{"formula": "amorphous In-Ga-Zn oxide (In:Ga:Zn = 2:1:2)", "case": "O atom (of those within 4 Å) whose 1s level changes most at an O vacancy (charge +2)", "xc": "r²SCAN with half a core hole", "remark": "such values missed their lab check; a learned potential made the glass; some sites include a lasting rearrangement of the glass", "1-standard-deviation spread in the center of gravity of the O K-edge absorption spectrum over 31 sites [eV]": 0.27, "O K-edge XAS centroid (528–548 eV, 1 eV broadening, calibrated to the measured ZnO peak), averaged over the 3 sites bonded to 2 In and 1 Ga [eV]": 538.66, "spectral center of mass of the oxygen K-edge XAS within 528–548 eV, after 1 eV broadening and alignment to the measured ZnO peak, mean over the 5 oxygen sites whose bonded neighbors are 2 indium, 1 gallium and 1 zinc [eV]": 538.56, "O K-edge XAS centroid (528–548 eV, 1 eV broadening, calibrated to the measured ZnO peak), averaged over the 3 sites bonded to 2 In and 2 Zn [eV]": 538.48, "O K-edge XAS centroid (528–548 eV, 1 eV broadening, calibrated to the measured ZnO peak), averaged over the 3 sites bonded to 3 In and 1 Zn [eV]": 538.52, "spectral center of mass of the oxygen K-edge XAS within 528–548 eV, after 1 eV broadening and alignment to the measured ZnO peak, mean over the 4 oxygen sites whose bonded neighbors are 1 indium, 1 gallium and 1 zinc [eV]": 538.72}